First-principles data

Within PBE+D3(BJ), a Vac_S× center (next to 2 Hf and 1 Ta) in monoclinic TaHfS2Se2 in No. 6 (24-atom cell) is found to have an average displacement of first-nearest-neighbor atoms away from the defect site of 0.306 Å and a maximum host-atom displacement of 0.423 Å.